{"compound": "monoclinic RbPuSnS3", "space_group": "No. 11", "method": "r2SCAN+rVV10 shifted to the HSE06 gap", "theoretical onset above band gap [eV]": 0.10, "onset of direct absorption at 10 per μm [eV]": 2.83, "direct absorption at 589 nm [per μm]": 3.3, "efficiency of an ideal solar cell 0.5 μm thick by direct absorption [%]": 25.3}
{"compound": "monoclinic K2TbDySe4", "space_group": "No. 10", "method": "r2SCAN+rVV10 shifted to the HSE06 gap", "remark": "4f levels left out", "theoretical onset above band gap [eV]": 0.77, "onset of direct absorption at 10 per μm [eV]": 3.57, "direct absorption at 589 nm [per μm]": 0.00, "efficiency of an ideal solar cell 0.5 μm thick by direct absorption [%]": 1.1}
{"compound": "rhombohedral ZnNi4O8", "space_group": "No. 166", "method": "r2SCAN+U shifted to the HSE06 gap", "theoretical onset above band gap [eV]": 0.68, "onset of direct absorption at 10 per μm [eV]": 3.02, "direct absorption at 589 nm [per μm]": 0.71, "efficiency of an ideal solar cell 0.5 μm thick by direct absorption [%]": 12.8}
{"compound": "monoclinic BiInTe3", "space_group": "No. 11", "method": "r2SCAN+rVV10 shifted to the HSE06 gap", "theoretical onset above band gap [eV]": 0.43, "onset of direct absorption at 10 per μm [eV]": 1.75, "direct absorption at 589 nm [per μm]": 24, "efficiency of an ideal solar cell 0.5 μm thick by direct absorption [%]": 17.3}
{"compound": "rhombohedral LiAgPa2S6", "space_group": "No. 146", "method": "r2SCAN shifted to the HSE06 gap", "theoretical onset above band gap [eV]": 0.10, "onset of direct absorption at 10 per μm [eV]": 2.24, "direct absorption at 589 nm [per μm]": 0.00, "efficiency of an ideal solar cell 0.5 μm thick by direct absorption [%]": 18.0}
{"compound": "Rb2PmYSe4", "space_group": "P2/m", "method": "r2SCAN+rVV10 shifted to the HSE06 gap", "remark": "4f levels left out", "theoretical onset above band gap [eV]": 0.61, "onset of direct absorption at 10 per μm [eV]": 3.44, "direct absorption at 589 nm [per μm]": 0.00, "efficiency of an ideal solar cell 0.5 μm thick by direct absorption [%]": 2.5}
{"compound": "monoclinic PdSnTe3", "space_group": "No. 12", "method": "r2SCAN+rVV10 shifted to the HSE06 gap", "theoretical onset above band gap [eV]": 0.39, "onset of direct absorption at 10 per μm [eV]": 1.50, "direct absorption at 589 nm [per μm]": 48, "efficiency of an ideal solar cell 0.5 μm thick by direct absorption [%]": 17.8}
{"compound": "rhombohedral Zn3GaRhO6", "space_group": "No. 160", "method": "r2SCAN shifted to the HSE06 gap", "theoretical onset above band gap [eV]": 1.15, "onset of direct absorption at 10 per μm [eV]": 3.67, "direct absorption at 589 nm [per μm]": 0.00, "efficiency of an ideal solar cell 0.5 μm thick by direct absorption [%]": 6.6}
{"compound": "BaCeCuSe3", "space_group": "Cmcm", "method": "r2SCAN+rVV10 shifted to the HSE06 gap", "theoretical onset above band gap [eV]": 0.87, "onset of direct absorption at 10 per μm [eV]": 4.13, "direct absorption at 589 nm [per μm]": 0.00, "efficiency of an ideal solar cell 0.5 μm thick by direct absorption [%]": 4.7}
{"compound": "La6N3S4Cl", "space_group": "Pnma", "method": "r2SCAN shifted to the HSE06 gap", "theoretical onset above band gap [eV]": 0.35, "onset of direct absorption at 10 per μm [eV]": 3.39, "direct absorption at 589 nm [per μm]": 0.00, "efficiency of an ideal solar cell 0.5 μm thick by direct absorption [%]": 13.8}
{"compound": "NaCrVCl6", "space_group": "P-31c", "method": "r2SCAN+U shifted to the HSE06 gap", "theoretical onset above band gap [eV]": 0.01, "onset of direct absorption at 10 per μm [eV]": 2.04, "direct absorption at 589 nm [per μm]": 26, "efficiency of an ideal solar cell 0.5 μm thick by direct absorption [%]": 8.8}
{"compound": "rhombohedral RaThSb2", "space_group": "No. 166", "method": "r2SCAN shifted to the HSE06 gap with spin–orbit coupling", "theoretical onset above band gap [eV]": 0.39, "onset of direct absorption at 10 per μm [eV]": 1.23, "direct absorption at 589 nm [per μm]": 33, "efficiency of an ideal solar cell 0.5 μm thick by direct absorption [%]": 0.8}
{"compound": "tetragonal LaInOSe2", "space_group": "No. 129", "method": "r2SCAN shifted to the HSE06 gap", "theoretical onset above band gap [eV]": 0.28, "onset of direct absorption at 10 per μm [eV]": 3.17, "direct absorption at 589 nm [per μm]": 2.1, "efficiency of an ideal solar cell 0.5 μm thick by direct absorption [%]": 19.0}
{"compound": "Rb2PbZn2S4", "space_group": "C2/m", "method": "r2SCAN+rVV10 shifted to the HSE06 gap", "theoretical onset above band gap [eV]": 0.81, "onset of direct absorption at 10 per μm [eV]": 3.86, "direct absorption at 589 nm [per μm]": 0.00, "efficiency of an ideal solar cell 0.5 μm thick by direct absorption [%]": 3.5}
{"compound": "monoclinic K2PbCdO4", "space_group": "No. 10", "method": "r2SCAN shifted to the HSE06 gap", "theoretical onset above band gap [eV]": 0.87, "onset of direct absorption at 10 per μm [eV]": 3.49, "direct absorption at 589 nm [per μm]": 0.00, "efficiency of an ideal solar cell 0.5 μm thick by direct absorption [%]": 6.2}
{"compound": "rhombohedral ZnIn4P4S", "space_group": "No. 160", "method": "r2SCAN+rVV10 shifted to the HSE06 gap", "theoretical onset above band gap [eV]": 0.13, "onset of direct absorption at 10 per μm [eV]": 2.81, "direct absorption at 589 nm [per μm]": 3.7, "efficiency of an ideal solar cell 0.5 μm thick by direct absorption [%]": 28.1}